Simulation summary

| compound | space group | method | rubidium 4p occupation number per atom | occupied Rb 4p band center relative to the Fermi level [eV] | nickel 3d occupation number per atom | occupied Ni 3d band center relative to the Fermi level [eV] | manganese 3d occupation number per atom | occupied Mn 3d band center relative to the Fermi level [eV] |
|---|---|---|---|---|---|---|---|---|
| Rb2NiMnS4 | Fddd | r²SCAN+rVV10 | 6.0 | -10.83 | 8.5 | -2.62 | 5.4 | -3.00 |